First-principles data

an extra Ru atom in amorphous La2Hf2O7, charge +2, Fermi level at mid-gap, mean over cells' lowest sites | HSE06 on r2SCAN geometries (remark: not checked against measurements; a learned potential made the glass; the glass settled further in some cells) | solution energy (against a free Ru atom) -3.28 eV
a shorted capacitor of wurtzite Al0.67Sc0.33N (0001) between Pd(110) electrodes, 8 cation planes thick, ordered alloy with zigzag chains of the rarer cation, fcc Pd strained to fit the film, abrupt single-domain model, planes counted from the interface that the polarization points away from | r2SCAN+rVV10 (remark: not checked against measurements; the electrode is strained by up to 5.6%; an electrode reconstructed) | out-of-plane polar cation-anion offset in cation plane 7 0.47 Å | out-of-plane polar cation-anion offset in cation plane 8 0.54 Å
O vacancy holding one H in amorphous In-Ga oxide (In:Ga = 2:1), mean of the values at the individual sites | r2SCAN + transition-state theory (remark: a learned potential made the glass; not checked against measurements; in r2SCAN it would probably ionise first at some sites) | log10 of the lowest-barrier hop's rate per second (charge +1, H moves among the metals, at 100 °C) -9.3 | log10 of the lowest-barrier hop's rate per second (charge +1, H moves among the metals, at 250 °C) -2.9 | log10 of the lowest-barrier hop's rate per second (charge +1, H moves among the metals, at 400 °C) 0.7
amorphous ternary oxide containing gallium and zinc in a mole ratio of 1 to 1, O atom (bonded to 2 Ga and 1 Zn; 3.10 Å from the defect) at an O vacancy holding one H (charge +1; as H on metal; the missing O was bonded to 1 Ga and 2 Zn; nearest metals Zn at 2.0 Å, Ga at 2.1 Å, Zn at 2.3 Å, Ga at 2.9 Å and Ga at 3.2 Å) | r²SCAN (remark: such values missed their lab check; a learned potential made the glass) | quadrupole coupling C_Q of ¹⁷O 5.35 MHz | field-gradient asymmetry η 0.47
reaction Ni(iPr-amd)2* + H* → Ni(iPr-amd)* + HiPr-amd* on Al-terminated NiAl(100), HiPr-amd: N,N'-diisopropylacetamidine, iPr-amd: N,N'-diisopropylacetamidinate | harmonic transition-state theory on r2SCAN+rVV10//rev-vdW-DF2 (remark: the same calculation in rev-vdW-DF2 missed its lab check on barriers; the path may rise further; only an estimate, as no saddle converged) | log10 of the backward rate constant in s⁻¹ (300 °C, per site at unit coverages) -32.5
HfO2 (polar orthorhombic, No. 29) doped with La and Ta on 6.25% and 6.25% of the cation sites respectively, (001) epitaxial film, biaxial strain of +2%, alloy modelled by one Hf28La2Ta2O64 SQS, spatially uniform switching by oxygen transit through the metal planes, via Pbcm | HSE06 on r2SCAN+rVV10 geometries (remark: not checked against measurements) | switching barrier 201.2 meV per formula unit
AlN, N_{i}-Y_{Al} associate, charge +2, spin 1/2, about C1 symmetry, nucleus: Al with 4 N at 1.83 to 2.00 Å, 2.49 Å from the atom with the most spin | DD-PBE0 on HSE06 geometries (remark: the isotropic part lacks core polarization) | isotropic ²⁷Al hyperfine coupling a 20.7 MHz | axial ²⁷Al hyperfine coupling b (A∥ = a + 2b) 4.60 MHz
amorphous Ga2O3, Ga atom (bonded to 5 O; 3.08 Å from the defect) at interstitial H (charge -1; as H on metal; nearest metals Ga at 1.6 Å, Ga at 2.3 Å, Ga at 3.0 Å, Ga at 3.1 Å and Ga at 3.2 Å) | r²SCAN (remark: such values missed their lab check; a learned potential made the glass; usually not the lowest form at this charge) | quadrupole coupling C_Q of ⁷¹Ga 18.4 MHz | field-gradient asymmetry η 0.65
lone Pt adatom on an octahedrally coordinated (1T) PtS2 monolayer | GGA-PBEsol (remark: the same calculation in r2SCAN+rVV10 missed its lab check on metal adatoms) | adsorption energy from the free atom (negative if bound) -3.685 eV
amorphous multicomponent oxide with In, Ga and Zn cations in a mole ratio of 4:1:1, Zn atom (neighbours O at 1.82, 1.90 and 1.92 Å; nearest metal In at 3.01 Å; 2.4 Å from the defect) at an O vacancy (charge +2; the missing O was bonded to 2 In and 1 Zn; nearest metals In at 2.3 Å, Zn at 2.4 Å, In at 2.6 Å, Zn at 2.9 Å and In at 3.1 Å) | r²SCAN (remark: not checked against measurements; a learned potential made the glass; without the cell's charged background, about 0.2 eV higher per unit of positive charge; with the core hole its sign may differ) | initial-state Zn 1s binding-energy shift (relative to its element's mean in the defect-free film) 0.82 eV | initial-state Zn 1s binding-energy shift (relative to the same atom without the defect) 1.12 eV
gas-phase dissociative ionization e⁻ + BMe3(NHMe2) → BMe3⁺ + HNMe2 + 2 e⁻ | PBE0-D3(BJ)//ωB97X-D3(BJ) (remark: not checked against measurements) | thermochemical threshold energy at 0 K 10.35 eV
non-crystalline Al3O3N, reaction Al-O + NH3 → Al-NH2 + H-O of one molecule with one Al-O bond, one bond picked for low TS energy, r = 1.98 Å, attacked Al coordination: 4 O + 1 N, leaving O coordination: 3 Al (89°, 138° to the bond) | r2SCAN+rVV10 (remark: this method missed its lab check on reaction energies; a learned potential made the glass; other bonds change too; the search is unsure in glasses with a metal; the attacked bond doesn't fully break) | reaction energy (from the free gas and the empty glass, negative if favourable) 0.44 eV